We ran r2SCAN on an O atom (bonded to 3 Ga; 3.20 Å from the defect) at an O vacancy (charge 0; the missing O was bonded to 2 In and 1 Zn; nearest metals In at 1.8 Å, In at 1.9 Å, Zn at 2.0 Å, Ga at 3.0 Å and Zn at 3.4 Å) in amorphous phase of InGaZnO4 (3 K/ps quench) (remark: such values missed their lab check; a learned potential made the glass) and found that its quadrupole coupling C_Q of ¹⁷O is 6.03 MHz and its field-gradient asymmetry η is 0.49.